Simulation summary

When the (100) surface of Bi2CuO4 (I4cm) (ending in half a plane of Cu over O, from the bulk band edges) is calculated with DFT-r2SCAN, the electron affinity is 3.6 eV.
When a (01-1)-oriented BiBr$_{4}$Te$_{2}$ surface (P-1) (top layer 2 Br, then TeBr$_{2}$, from the bulk band edges) is calculated with DFT-HSE06, the electron affinity is 5.7 eV.
When the (11-1) surface of Ba3Al2Se6 (C2/c) (ending in Se over Ba, from the bulk band edges) is calculated with r2SCAN+rVV10, the electron affinity is 2.1 eV.
When a (311)-oriented thiospinel CoRh$_{2}$S$_{4}$ surface (top layer 3 S, then S, from the bulk band edges) is calculated with DFT-r2SCAN, the electron affinity is 5.1 eV.
We ran DFT-HSE06 on a (211)-oriented N$_{12}$P$_{6}$TeZn$_{4}$ surface (I-43m) (top layer a half layer of N, then N, from the bulk band edges) and found that its electron affinity is 1.5 eV.
We ran DFT-HSE06 on the (101) surface of stannite Cu2HgSiTe4 (I-42m) (ending in half a plane of Hg over Te, from the bulk band edges) and found that its electron affinity is 4.1 eV.
When the (001) surface of MgGa2SnAs4 (I-42m) (ending in half a plane of Ga over 2 As, from the bulk band edges) is calculated with r2SCAN+rVV10, the electron affinity is 4.3 eV.
When a (010)-oriented rossite CaV$_{2}$O$_{6}$·4H$_{2}$O surface (top layer H, then O (out of OH), H (out of OH), H and O, from the bulk band edges) is calculated with DFT-r2SCAN, the electron affinity is 3.4 eV.
When a (0001)-oriented OSb$_{2}$Sr$_{2}$Zn$_{2}$ surface (P6$_{3}$/mmc) (top layer SrO, then Zn, from the bulk band edges) is calculated with DFT-HSE06, the electron affinity is 1.0 eV.
We ran r2SCAN+rVV10 on a (001)-oriented Ba$_{2}$Se$_{5}$Te surface (Cm) (top layer Se, then Ba, from the bulk band edges) and found that its electron affinity is 3.8 eV.
When a (111)-oriented HfRu$_{2}$Si surface (Fm-3m) (top layer a half layer of Hf, then Ru, from the bulk band edges) is calculated with DFT-HSE06, the electron affinity is 2.0 eV.
When a (001)-oriented O$_{4}$Rh$_{2}$Sr surface (Pmmn) (top layer a half layer of O, then a half layer of Rh, Sr, a half layer of O and 4 O, from the bulk band edges) is calculated with DFT-r2SCAN, the electron affinity is 3.6 eV.
We ran DFT-r2SCAN on a (001)-oriented Bi$_{2}$O$_{6}$W surface (C2/m) (top layer Bi, then O, from the bulk band edges) and found that its electron affinity is 3.2 eV.
We ran DFT-HSE06 on a (001)-oriented CdMg$_{14}$O$_{16}$Zn surface (Pmmm) (top layer Mg$_{2}$CdZnO$_{4}$, then Mg$_{4}$O$_{4}$, from the bulk band edges) and found that its electron affinity is 0.3 eV.
We ran DFT-HSE06 on a (001)-oriented C$_{12}$H$_{12}$CdN$_{12}$ surface (P-1) (top layer N, then C (out of CH) and C, from the bulk band edges) and found that its electron affinity is 2.4 eV.
We ran DFT-r2SCAN on a (112)-oriented O$_{4}$ScV surface (Cmcm) (top layer O, then O, O and VO, from the bulk band edges) and found that its electron affinity is 4.7 eV.